Task: estimate the DFT-r2SCAN result for Sn on In's site next to Zn on Ga's site in CuAu-I ordered InGaAs2 (space group P-4m2) (In and Ga in alternate (001) planes (the real alloy is mostly random), charge 0) (remark: such values missed their lab check, which had only other elements; one k-point can split like atoms by about 0.3 eV).
Answer: In 3d binding-energy shift from the defect-free crystal in the initial-state approximation (average of 2 atoms 3.6 Å from the defect center) -0.01 eV, Ga 2p binding-energy shift from the defect-free crystal in the initial-state approximation (average of 2 atoms 3.6 Å from the defect center) -0.01 eV, Ga 2p binding-energy shift from the defect-free crystal in the initial-state approximation (average of 2 atoms 5.5 Å from the defect center) -0.14 eV, defect-induced change in the 3d binding energy of one indium atom 5.5 Å from the center of the defect (initial-state model, relative to the perfect crystal) -0.11 eV and defect-induced change in the 3d binding energy of one indium atom 6.2 Å from the center of the defect (initial-state model, relative to the perfect crystal) -0.10 eV